DFT results

BaMgSi in P4/nmm, #129 | optB86b-vdW | formation energy from the elements: -0.46 eV/atom
BeV2O6 in P-1, #2, element: Li | r2SCAN+U | avg. E_bind per interstitial Li atom: 3.31 eV | average Li intercalation voltage: 3.31 V | ΔV/V0 on Li insertion: -9.9 % | inserted Li per f.u.: 0.5 | E_hull of the Li-filled phase (that phase excluded from the hull): 57 meV atom⁻¹
(101) BaAu2O2 surface in I4_1/amd, #141 | DFT-r2SCAN | γ_surf: 0.77 J/m^2
silver metaantimonate in Pmma, #51, gap: HSE06, wavelength: 589, thickness: 500 | r2SCAN with independent particles and HSE06's gap, at long wavelengths | n(0) (IPA): 2.06 | independent-particle birefringence Δn in the long-wavelength limit: 0.031
(110) Sc5Ge2S3 surface in I4/mmm, #139 | DFT-r2SCAN | non-dissociative H2 adsorption energy with the r2SCAN functional: -0.23 eV
NaY2Rh2O7 in Cmc2_1, #36 | r2SCAN+rVV10 | bulk modulus B0: 166 GPa
(10-2) Ca2Hf3O8 surface in P-1, #2 | DFT-r2SCAN | γ_surf: 1.01 J/m^2
Ni5Mn2O8 in Immm, #71 | r2SCAN+U | net spin moment: 0.40 Bohr magnetons per atom
1T-chromium ditelluride | r2SCAN+D4 | G-modulus: 16 GPa | E: 41 GPa
La3SnO in Pm-3m, #221 | r2SCAN+rVV10 | average volume per atom: 25.5 A^3/atom
Fe3Hg in P4_2/mcm, #132 | DFT-r2SCAN | average volume per atom: 14.3 A^3/atom
Rb2LiAlAs2 in P-4m2 | HSE06+D3 | theoretical Eg^dir: 1.35 eV | bandgap calculated with spin–orbit coupling (SOC): 1.17 eV | theoretical density: 4.11 g/cc | decomposition energy (negative if stable): 51 meV atom⁻¹
CuZr8N8S5 in R3m, #160 | DFT-r2SCAN | formation energy from the elements: -1.79 eV/atom
W3Cl2F14 in P-1, #2 | a fit to the RPA's screening (on r2SCAN's bands) | screening wave vector: 1.29 Å⁻¹
(010) Ba12Ga3AlTe2O24 surface in Amm2, #38 | band alignment in G0W0 (on r2SCAN's bands) | ionisation potential of the most stable crystal face from one-shot GW: 4.43 eV | G0W0 electron affinity: -0.10 eV
(10-1) RbKPbSnBr2Cl4 surface in P2_1/m, #11 | r2SCAN+rVV10 (remark: perhaps lowered by a distortion) | γ_surf: 0.31 J/m^2